DFT results

Q: What does HSE06 ΔSCF on r²SCAN+rVV10 geometries give for a surface S atom (bonded to Ge, and to Mo of the adsorbate; 0.1 Å above the adsorbate-free surface's top heavy atom) beside the adsorbed product of the step S-H* + MoO2Cl2 → S-MoO2Cl* + HCl on Ge(100)-(2×1) slab with one SH at the same end of every dimer in a row and one H at the opposite end (surface concentration Γ = 0.78 nm⁻²) (remark: its lab check passed, but had no case like this; the product may have lower forms; less sure, as electrons probably drifted into a level that the hole pulls down)?
A: The binding energy Eb of the sulfur 2p3/2 level with respect to the vacuum level of the surface without adsorbates (calibrated to one measured line) is 167.12 eV.

Q: What does PBEsol ΔSCF on r²SCAN+rVV10 geometries give for an S atom (in SH; bonded to H, and to Ga of the surface; accepting 2 H bonds from N, donating an H bond to N) of the adsorbed product of the step NH2* + H2S → SH* + NH3 on GaN(10-10) surface with every topmost Ga capped by one NH2 and every topmost N by one H (surface concentration Γ = 1.01 nm⁻²) (remark: its lab check passed, but had no case like this; the product may have lower forms)?
A: The binding energy Eb of the sulfur 2p3/2 level with respect to the vacuum level of the surface without adsorbates (calibrated to one measured line) is 166.12 eV.

Task: estimate the HSE06 ΔSCF on r²SCAN+rVV10 geometries result for an S atom (in SH; bonded to H, and to Si of the surface; donating an H bond to N) of the adsorbed product of the step NH2* + H2S → SH* + NH3 on β-Si3N4 (10-10) with surface densities of 4.5 nm⁻² for NH2 and 4.5 nm⁻² for NH (surface concentration Γ = 0.76 nm⁻²) (remark: its lab check passed, but had no case like this; the product may have lower forms).
Answer: binding energy Eb of the sulfur 2p3/2 level with respect to the vacuum level of the surface without adsorbates (calibrated to one measured line) 166.10 eV

Q: What does r²SCAN ΔSCF on HSE06 geometries give for an added S atom (bonded to 1 H at 1.34 Å and 1 Si at 2.13 Å with an angle of 97°; 0.4 Å into the amorphous SiO2 from the Si/SiO2 interface at the channel's upper face) at a Si dangling bond (backed by two Si and one O) with added SH (charge 0; at the Si/SiO2 interface at the channel's upper face) in a stack of HfO2/SiO2 (IL)/Si(001) (remark: atoms' shifts narrowly missed their lab check; one small model of the interface)?
A: The S 2p3/2 BE (vs. Si VBM, calibrated to one measured peak) is 162.06 eV.